DFT results

Ba5Ti2N6 (P-1) by r2SCAN → bulk modulus 64 GPa
L12 MgPt3 by r2SCAN → bulk modulus 205 GPa
Ni15PdSi8O32 (C2/m) by r2SCAN+U → bulk modulus 222 GPa
FeAl (Pm-3m), spin polarization neglected by r2SCAN → bulk modulus 198 GPa; vs lab value: FeAl (Pm-3m): bulk modulus 138 GPa (298 K, isothermal)
Gd3LuTa12O36 (Cm) by r2SCAN → bulk modulus 147 GPa
Y2Te3 (Fddd) by r2SCAN → bulk modulus 33 GPa
Ti3Mn2Rh (P4/mmm) by r2SCAN → bulk modulus 162 GPa
Ti47WIn16 (Cm) by r2SCAN → bulk modulus 104 GPa
La3Pd3Zn8 (Immm) by PBEsol → bulk modulus 86 GPa
LiNi2Cu3 (R-3m) by r2SCAN → bulk modulus 143 GPa
YFe2GaC (Cmcm) by r2SCAN → bulk modulus 127 GPa
Ra2VO4 (I4/mmm) by r2SCAN+U → bulk modulus 85 GPa
TlO(OH) (Pmn2_1) by r2SCAN → bulk modulus 104 GPa
La4Ti3O12 (R-3) by r2SCAN → bulk modulus 165 GPa
BaY2NiO5 (Immm) by r2SCAN → bulk modulus 146 GPa
TaTe4 (P4/mcc) by PBEsol → bulk modulus 39 GPa
Mn5Co6Ge (Immm) by r2SCAN → bulk modulus 207 GPa
Ge5Te6 (C2/m) by r2SCAN → bulk modulus 27 GPa
La2O2Se (P-3m1) by r2SCAN+D4 → bulk modulus 100 GPa
YHf3BN3 (Pm-3m) by r2SCAN → bulk modulus 224 GPa
HfTi2C2 (R-3m) by PBEsol → bulk modulus 159 GPa
Be15InSi16As32 (I-4) by r2SCAN → bulk modulus 83 GPa
Sr2YO3 (Immm) by r2SCAN → bulk modulus 110 GPa
LaYbSe3 (Cmcm) by r2SCAN+rVV10 → bulk modulus 64 GPa
Pd4GeAs3 (Pm) by r2SCAN → bulk modulus 119 GPa
Pd8Ga2Te (C2/m) by r2SCAN → bulk modulus 134 GPa
Ge by r2SCAN+rVV10 → bulk modulus 74 GPa; vs lab value: bulk modulus 77.2 GPa
FeRhSb4 (P-1) by r2SCAN → bulk modulus 76 GPa
Fe7Ni2 (P-3m1) by r2SCAN → bulk modulus 186 GPa
Ag3Au7 (C2/m) by r2SCAN → bulk modulus 138 GPa
Cu2CdGeTe4 (I-42m) by PBEsol → bulk modulus 54 GPa
Ge15RuTe8Se8 (P1) by r2SCAN → bulk modulus 31 GPa